DFT results

We ran r2SCAN+rVV10 on the reaction Co(C5H5)(CO)* → Co(C5H5)* + CO* (further dissociation; following CoCp(CO)2 → Co(C5H5)(CO)* + CO*; the grafted Co is bonded to four Ta of the surface) on bare Ta(110) (1.23 nm² cell) (remark: a structure isn't fully relaxed; the saddle may be that of another motion) and found that its Bader charge of the reacting Co atom at the transition state is -0.27 e and its Bader charge of the reacting C atom at the transition state is -0.41 e. We ran r2SCAN+rVV10 on the reaction O-Co(iPr-amd)* + H2 → O-CoH* + HiPr-amd (co-reactant's ligand exchange; following O-H* + Co(iPr-amd)2 → O-Co(iPr-amd)* + HiPr-amd; the grafted Co is bonded to one O and one OH of the surface; iPr-amd = N,N'-diisopropylacetamidinato) on SiO2(101) surface (α-cristobalite) bearing 4.9 OH/nm² as single silanols (1.63 nm² supercell) (remark: the reference surface isn't in its lowest form; the reference surface relaxed to a lower form) and found that its Bader charge of the reacting Co atom at the transition state is 1.25 e.